First-principles data

r²SCAN+U predicts that BaBi2O4 (C2/c, no. 15) has a theoretical density of 6.69 g cm⁻³ and an energy relative to competing phases of 31 meV/atom. r2SCAN predicts that ThGe (P63/mmc, no. 194) has a theoretical density of 8.89 g cm⁻³, an energy relative to competing phases of 37 meV/atom, a cohesive energy of 5.78 eV/atom and a density of states at the Fermi energy of 0.24 per eV per atom. Experiment gives ThGe (NaCl type, Fm-3m) a density of 9.15 g/cm³ (pycnometry). r2SCAN predicts that ordered Ba0.5Sr0.5O (R-3m, no. 166) has a theoretical density of 5.57 g cm⁻³, an energy relative to competing phases of 23 meV/atom and a cohesive energy of 5.21 eV/atom. r2SCAN gives Fe13Ga3 (Amm2, no. 38) a theoretical density of 8.02 g cm⁻³, an energy relative to competing phases of 15 meV/atom, a cohesive energy of 4.41 eV/atom and a density of states at the Fermi energy of 0.57 per eV per atom. r²SCAN+U+rVV10 predicts that Co8AlTi3TcSi16O51 (P1, no. 1) has a theoretical density of 2.81 g cm⁻³ and an energy relative to competing phases of 94 meV/atom. r2SCAN gives Ce2Ta4C5 (C2/m, no. 12) a theoretical density of 11.87 g cm⁻³, an energy relative to competing phases of -7 meV/atom, a cohesive energy of 7.71 eV/atom and a density of states at the Fermi energy of 0.52 per eV per atom. r2SCAN predicts that CaAs2O6 (P-31m, no. 162) has a theoretical density of 4.58 g cm⁻³, an energy relative to competing phases of -79 meV/atom and a cohesive energy of 4.67 eV/atom. r2SCAN predicts that Ca5Si4B30 (Amm2) has a theoretical density of 2.38 g cm⁻³, an energy relative to competing phases of 53 meV/atom, a cohesive energy of 5.88 eV/atom and a density of states at the Fermi energy of 0.08 per eV per atom. r²SCAN+U predicts that Mn4O7 (R-3, no. 148) has a theoretical density of 4.48 g cm⁻³. r²SCAN+rVV10 gives MgSnP2 (I-42d) a theoretical density of 3.43 g cm⁻³, an energy relative to competing phases of -4 meV/atom and a cohesive energy of 3.50 eV/atom. r2SCAN gives LiAu (lithium auride) (Fm-3m, no. 225) a theoretical density of 9.40 g cm⁻³, an energy relative to competing phases of 270 meV/atom, a cohesive energy of 2.75 eV/atom and a density of states at the Fermi energy of 0.01 per eV per atom. r2SCAN predicts that ZrNb2C3 (C2/m) has a theoretical density of 7.35 g cm⁻³, an energy relative to competing phases of 8 meV/atom, a cohesive energy of 7.67 eV/atom and a density of states at the Fermi energy of 0.29 per eV per atom. r²SCAN+rVV10 predicts that ordered Cd0.5Zn0.5Se0.5S0.5 (Pmc21, no. 26) has a theoretical density of 5.06 g cm⁻³, an energy relative to competing phases of 43 meV/atom and a cohesive energy of 3.00 eV/atom. r2SCAN predicts that CsScIr5Ge2 (P4/mmm, no. 123) has a theoretical density of 11.66 g cm⁻³, an energy relative to competing phases of 95 meV/atom, a cohesive energy of 5.77 eV/atom and a density of states at the Fermi energy of 0.38 per eV per atom. r2SCAN predicts that HfTiIr2Pt4 (I4/mmm) has a theoretical density of 18.91 g cm⁻³, an energy relative to competing phases of 65 meV/atom, a cohesive energy of 6.93 eV/atom and a density of states at the Fermi energy of 0.62 per eV per atom. r²SCAN+U predicts that LiNd3CuHf(SO4)4(TeO3)4 (P1, no. 1) has a theoretical density of 5.11 g cm⁻³. r2SCAN predicts that Ba2La2Cu2Ti2O11 (P4/mmm, no. 123) has a theoretical density of 6.44 g cm⁻³, an energy relative to competing phases of -18 meV/atom and a cohesive energy of 6.13 eV/atom. r2SCAN predicts that ScSbS3 (Pnma, no. 62) has a theoretical density of 3.69 g cm⁻³ and a cohesive energy of 4.34 eV/atom. r2SCAN gives CaSb2O4 (P42/mbc, no. 135) a theoretical density of 4.41 g cm⁻³ and a cohesive energy of 4.62 eV/atom. r²SCAN+rVV10 predicts that LiAl2SbTe2 (I-4m2, no. 119) has a theoretical density of 4.13 g cm⁻³, an energy relative to competing phases of 17 meV/atom and a cohesive energy of 3.43 eV/atom. r²SCAN+U predicts that MnPO4 (manganese(III) orthophosphate) (Cmcm, no. 63) has a theoretical density of 3.83 g cm⁻³, an energy relative to competing phases of 15 meV/atom and a density of states at the Fermi energy of 0.01 per eV per atom. When MnPO4 (purpurite, Pnma) is measured, the density is 3.4 g/cm³. r2SCAN predicts that La2Co (I4/mcm, no. 140) has a theoretical density of 6.65 g cm⁻³, an energy relative to competing phases of 117 meV/atom, a cohesive energy of 4.14 eV/atom and a density of states at the Fermi energy of 0.69 per eV per atom. r2SCAN predicts that Sc3ZrP4 (C2/m) has a theoretical density of 3.90 g cm⁻³, an energy relative to competing phases of -2 meV/atom, a cohesive energy of 5.59 eV/atom and a density of states at the Fermi energy of 0.21 per eV per atom. r2SCAN gives Hf10Ge4Si8SbTe (Pmm2) a theoretical density of 9.85 g cm⁻³, an energy relative to competing phases of 30 meV/atom, a cohesive energy of 5.76 eV/atom and a density of states at the Fermi energy of 0.32 per eV per atom.